First-principles data

compound	method	remark	result
Bi2Ru2O7(100)/TaP(001)	r2SCAN+rVV10	the work of separation and contact potential missed their lab checks	work of separation 2.59 J/m²; contact potential 0.53 eV
Mo2C(010)/GeSe(100)	r2SCAN+rVV10	this method failed a lab check: work of separation	work of separation 2.13 J/m²
α-cristobalite-type SiO2(111) with a Cr(110) overlayer	r2SCAN+rVV10	this method failed a lab check: a work of adhesion's change between two substrates	work of separation 0.82 J/m²; work of adhesion (at most twice the metal's surface energy) 0.82 J/m²; contact angle 138 degrees
Mo2C(101) with a Mo(110) overlayer	r2SCAN+rVV10	-	work of separation 4.45 J/m²; work of adhesion (at most twice the metal's surface energy) 4.45 J/m²; contact angle 71 degrees
F-43m GaP(100) on Pna21 BiInO3(100)	r2SCAN+rVV10	-	work of separation 1.20 J/m²; interface dipole 0.34 eV
RhTe(10-11)/SnS(100)	r2SCAN+rVV10	this method failed a lab check: work of separation	work of separation 0.59 J/m²
TbNiSb(110)/Ba3P4(100)	r2SCAN+rVV10	-	work of separation 1.08 J/m²; interface dipole 1.13 eV
MnPt(001)/Fe(100)	r2SCAN+rVV10	-	work of separation 5.20 J/m²; contact potential 1.36 eV
C2/m BiSe2(100) on F-43m InP(110)	r2SCAN+rVV10	-	work of separation 0.91 J/m²; interface dipole 0.47 eV
trigonal SiO2(10-10)/RuAs2(010)	r2SCAN+rVV10	-	work of separation 1.14 J/m²; interface dipole 0.48 eV
Pm-3m LaPd3(100) on I41md NbP(001)	r2SCAN+rVV10	the work of separation and contact potential missed their lab checks	work of separation 2.98 J/m²; contact potential 0.23 eV
BP(111)B/BaPdS2(110)	r2SCAN+rVV10	-	work of separation 0.74 J/m²; shortest distance across 1.82 Å; interface dipole 2.15 eV
TaAs(001)/SnO(001)	r2SCAN+rVV10	this method failed a lab check: work of separation	work of separation 0.34 J/m²
fcc Co(111)/VH2(111)	r2SCAN+rVV10	-	work of separation 2.98 J/m²
C2/m NbTe2(10-1) on P-43m Cu3VS4(100)	r2SCAN+rVV10	this method failed a lab check: work of separation	work of separation 0.38 J/m²
WN(10-12)/HfSiS(001)	r2SCAN+rVV10	the work of separation and contact potential missed their lab checks	work of separation 1.44 J/m²; contact potential -0.09 eV
Pd2Ge(10-10)/AlF3(01-12)	r2SCAN+rVV10	this method failed a lab check: work of separation	work of separation 0.34 J/m²
Fe4N(100)/NbP(001)	r2SCAN+rVV10	the work of separation and contact potential missed their lab checks	work of separation 3.86 J/m²; shortest distance across 2.23 Å; contact potential -0.24 eV
bilayer MnS	r2SCAN+rVV10	this method failed a lab check: work of separation	work of separation 0.314 J/m²
Fddd BaAu2P4(001) on Fm-3m SnTe(110)	r2SCAN+rVV10	-	work of separation 0.66 J/m²; shortest distance across 2.97 Å; interface dipole -2.29 eV
Fm-3m ThN(111) on P3221 SiO2(10-10)	r2SCAN+rVV10	this method failed a lab check: work of separation	work of separation 2.84 J/m²
LaScO3(010) with a Li(110) overlayer	r2SCAN+rVV10	this method failed a lab check: a work of adhesion's change between two substrates	work of separation 1.45 J/m²; work of adhesion (at most twice the metal's surface energy) 1.10 J/m²; contact angle 0 degrees
MgGeAs2(101)/MgGeP2(101), coincidence cell 2	r2SCAN+rVV10	-	work of separation 0.92 J/m²; interface dipole -0.08 eV
Rh(001) on TiO2(100) (rutile structure)	r2SCAN+rVV10	this method failed a lab check: a work of adhesion's change between two substrates	work of separation 1.39 J/m²; work of adhesion (at most twice the metal's surface energy) 1.39 J/m²; contact angle 123 degrees